Calculated properties

| Compound | System | Theory | Remark | Passivation reaction energy (negative if exothermic) exchanging atoms with H2 molecules (Fermi level at mid-gap of Ge) [eV] |
|---|---|---|---|---|
| regular Ge-Ge bond with an added H atom near the GeO2/Ge(001) interface | 1.1 Å into the Ge from interface 1 | HISS | one site in one model; the passivant doesn't stay bonded at the defect; the defect moves or rebonds away from this site; includes a wider rearrangement of the stack; not checked against measurements | 0.06 |